First-principles data

formula; system; method; remark; shift of the onset of the O K-edge absorption (relative to the same atom without the defect) [eV]; shift of the centroid of the O K-edge absorption (relative to the same atom without the defect) [eV]
amorphous InGaZnO4; "O atom (neighbours Ga at 1.92 Å (which has 4 O), Ga at 1.94 Å (4 O), Zn at 1.99 Å (5 O), In at 2.28 Å (6 O); 2.47 Å from the defect) at an O vacancy (charge +2; the missing O was bonded to 2 In and 1 Ga; nearest metals Ga at 2.4 Å, In at 2.5 Å, In at 2.5 Å, Ga at 3.0 Å and Zn at 3.1 Å)"; LAK with a full core hole on r2SCAN geometries; "such values missed their lab check; a learned potential made the glass"; -0.33; 0.16